First-principles data

r2SCAN gives the bound P–vacancy pair, with the vacancy on the Os site, in AlOs (Pm-3m) (P next to 7 Os and 4 Al, one Al atom moved from its own site to a site of Os) (remark: not checked against measurements) a binding energy of interstitial P to the vacancy (positive if they attract, without zero-point energy) of 4.86 eV and a binding energy of interstitial P to the vacancy (positive if they attract, with zero-point energy) of 4.91 eV. r2SCAN predicts that the bound P–vacancy pair, with the vacancy on the Co site, in cobalt monosilicide (CoSi) (P2_13) (P next to 6 Co and 4 Si, one Si atom moved from its own site to a site of Co) (remark: not checked against measurements) has a binding energy of interstitial P to the vacancy (positive if they attract, without zero-point energy) of 3.38 eV and a binding energy of interstitial P to the vacancy (positive if they attract, with zero-point energy) of 3.39 eV. r2SCAN+rVV10 on rescaled r2SCAN geometries predicts that the bound P–vacancy pair, with the vacancy on the Zr site, in zirconium disilicide (ZrSi2) (Cmcm) (P next to 2 Si and 5 Zr, one Si atom moved from its own site to a site of Zr) (remark: not checked against measurements) has a binding energy of interstitial P to the vacancy (positive if they attract, without zero-point energy) of 2.48 eV and a binding energy of interstitial P to the vacancy (positive if they attract, with zero-point energy from r2SCAN) of 2.48 eV. r2SCAN gives the bound P–vacancy pair, with the vacancy on the Al site, in gold dialuminide (AuAl2) (Fm-3m) (P next to 4 Au and 6 Al) (remark: not checked against measurements; the lowest interstitial has a host atom off its site, which may take a high barrier to reach; in the undisturbed crystal it would dissolve less, bind to vacancies more strongly and perhaps move faster) a binding energy of interstitial P to the vacancy (positive if they attract, without zero-point energy) of 2.34 eV and a binding energy of interstitial P to the vacancy (positive if they attract, with zero-point energy) of 2.33 eV.